scalar-relativistic r²SCAN run on isolated neutral Ne–Mg diatomic system, lowest electronic state found, relative to the separated-atom limit (remark: not checked against measurements) finished: interaction energy at a separation of 0.35 Å = 840.9 eV, interaction energy at a separation of 0.4 Å = 594.3 eV, interaction energy at a separation of 0.45 Å = 432.7 eV, interaction energy at a separation of 0.5 Å = 324.7 eV, interaction energy at a separation of 0.6 Å = 200.4 eV, interaction energy at a separation of 0.7 Å = 138.3 eV
scalar-relativistic ωB97M-V run on isolated neutral Ni–Mo diatomic system, lowest electronic state found, relative to the separated-atom limit (remark: not checked against measurements) finished: interaction energy at a separation of 0.6 Å = 1012.0 eV, interaction energy at a separation of 0.7 Å = 542.8 eV, interaction energy at a separation of 0.8 Å = 305.0 eV, interaction energy at a separation of 0.9 Å = 178.8 eV, interaction energy at a separation of 1 Å = 107.6 eV, interaction energy at a separation of 1.1 Å = 65.16 eV
scalar-relativistic ωB97M-V run on isolated neutral Li–As diatomic system, lowest electronic state found, relative to the separated-atom limit (remark: not checked against measurements) finished: interaction energy at a separation of 0.35 Å = 574.0 eV, interaction energy at a separation of 0.4 Å = 419.4 eV, interaction energy at a separation of 0.45 Å = 314.0 eV, interaction energy at a separation of 0.5 Å = 237.2 eV, interaction energy at a separation of 0.6 Å = 136.7 eV, interaction energy at a separation of 0.7 Å = 80.81 eV
scalar-relativistic CCSD(T) run on isolated neutral V–Cd diatomic system, lowest electronic state found, relative to the separated-atom limit (remark: not checked against measurements) finished: interaction energy at a separation of 1.3 Å = 42.21 eV, interaction energy at a separation of 1.4 Å = 28.58 eV, interaction energy at a separation of 1.5 Å = 19.47 eV, interaction energy at a separation of 1.6 Å = 13.37 eV, interaction energy at a separation of 1.8 Å = 6.370 eV, interaction energy at a separation of 2 Å = 2.989 eV
scalar-relativistic CCSD(T) run on isolated neutral S–Mn diatomic system, lowest electronic state found, relative to the separated-atom limit (remark: not checked against measurements) finished: interaction energy at a separation of 0.5 Å = 815.5 eV, interaction energy at a separation of 0.6 Å = 476.8 eV, interaction energy at a separation of 0.7 Å = 286.2 eV, interaction energy at a separation of 0.8 Å = 167.2 eV, interaction energy at a separation of 0.9 Å = 99.52 eV, interaction energy at a separation of 1 Å = 62.12 eV
scalar-relativistic LDA run on isolated neutral Mn–Cu diatomic system, lowest electronic state found, relative to the separated-atom limit (remark: not checked against measurements) finished: interaction energy at a separation of 1.2 Å = 27.44 eV, interaction energy at a separation of 1.3 Å = 16.78 eV, interaction energy at a separation of 1.4 Å = 10.06 eV, interaction energy at a separation of 1.5 Å = 5.427 eV, interaction energy at a separation of 1.6 Å = 2.486 eV, interaction energy at a separation of 1.8 Å = -0.598 eV
scalar-relativistic PBE0 run on isolated neutral Xe–Os diatomic system, lowest electronic state found, relative to the separated-atom limit (remark: not checked against measurements; lacks spin-orbit coupling, which matters here) finished: interaction energy at a separation of 2 Å = 4.820 eV, interaction energy at a separation of 2.2 Å = 2.065 eV, interaction energy at a separation of 2.4 Å = 1.126 eV, interaction energy at a separation of 2.6 Å = 0.533 eV, interaction energy at a separation of 2.8 Å = 0.276 eV, interaction energy at a separation of 3 Å = 0.159 eV
scalar-relativistic LDA run on isolated neutral O–Si diatomic system, lowest electronic state found, relative to the separated-atom limit (remark: not checked against measurements) finished: interaction energy at a separation of 0.35 Å = 781.3 eV, interaction energy at a separation of 0.4 Å = 549.2 eV, interaction energy at a separation of 0.45 Å = 396.6 eV, interaction energy at a separation of 0.5 Å = 294.0 eV, interaction energy at a separation of 0.6 Å = 174.1 eV, interaction energy at a separation of 0.7 Å = 110.9 eV